First-principles data

formula & symmetry & theory & K0 [GPa] \\
\hline
MgHf₂C & P6₃/mmc & GGA-PBEsol & 103 \\
La₂RuGe & Amm2 & HSE & 64 \\